DFT results

aqueous-phase silicon–germanium bond oxidation of Si(OSiH<sub>3</sub>)<sub>2</sub>(GeH<sub>3</sub>)-GeH<sub>3</sub> (a model cluster for SiGe covered by its native oxide) with peracetic acid as the oxidizer, stepwise oxidative pathway, 1 M etchant, 3 added explicit waters by PBE0-D3(BJ)/SMD//B3LYP-D4 (remark: this method missed its lab check) => Gibbs free energy of the reactant complex relative to the separated reactants at 25 °C 24.6 kJ/mol, Gibbs free energy of the intermediate (adduct) relative to the separated reactants at 25 °C 64.0 kJ/mol, Gibbs energy of the second transition state relative to the separated reactants (Ge-O forms, Si-Ge breaks, O-O breaks and 2 H transfers, 25 °C) 73.2 kJ/mol, Gibbs free energy of the product complex relative to the separated reactants at 25 °C -433.0 kJ/mol
the aqueous oxidation of the Ge-Ge bond of Ge(GeH3)F2-GeH3 (a cluster model of germanium) by H2O2, 3 further explicit waters, etchant at 1 mol/L, multistep oxidation by ωB97M-V/SMD//B3LYP-D4 (remark: this method missed its lab check) => Gibbs free energy of the reactant complex relative to the separated reactants at 25 °C 23.8 kJ/mol, ΔG(separated reactants → TS1) for Ge-O formation with 2 H transfers at 25 °C 58.5 kJ/mol, Gibbs free energy of the intermediate (adduct) relative to the separated reactants at 25 °C 55.1 kJ/mol, Gibbs free energy of TS2 (Ge–O bond formation, Ge–Ge and O–O bond cleavage) relative to the separated reactants at 25 °C 118.7 kJ/mol, Gibbs free energy of the product complex relative to the separated reactants at 25 °C -351.8 kJ/mol
aqueous cleavage of the Ga-N bond of [Ga(OH)3-NH2]⁻ (a cluster model of GaN in an alkali) by H2O2 (keeping its O-O bond), 3 additional explicit water molecules, 1 M etchant, pathway in which the metal first binds the incoming group by ωB97M-V/SMD//B3LYP-D4 (remark: this method missed its lab check; includes the metal's uptake of water; the metal may hold too few waters) => Gibbs free energy of the reactant complex relative to the separated reactants at 25 °C -37.2 kJ/mol, activation free energy from the separated reactants to the first transition state (Ga–O bond formation) at 25 °C -6.3 kJ/mol, relative free energy of the pre-cleavage intermediate carrying a new non-aqua ligand on the metal (25 °C, sum of isolated reactants set to zero) -39.1 kJ/mol, Gibbs free energy of TS2 (Ga–N bond cleavage) relative to the separated reactants at 25 °C -24.4 kJ/mol, Gibbs free energy of the product complex relative to the separated reactants at 25 °C -40.1 kJ/mol
the aqueous cleavage of the Si-C bond of Si(OH)F2-CH3 (a cluster model of a low-k organosilicate) by acid hydrolysis with H3O⁺, 3 further explicit waters, etchant at 1 mol/L, associative path by r2SCAN-D4/SMD//B3LYP-D4 (remark: this method missed its lab check; probably too high, as the hydronium must stay beside the bond) => Gibbs free energy of the reactant complex relative to the separated reactants at 25 °C 27.8 kJ/mol, Gibbs free energy of the intermediate (adduct) relative to the separated reactants at 25 °C 63.0 kJ/mol, Gibbs free energy change from the separate reactants to transition state 2 (Si–C bond rupture with 3 H transfers) at 25 °C 171.3 kJ/mol, Gibbs free energy of the product complex relative to the separated reactants at 25 °C -44.8 kJ/mol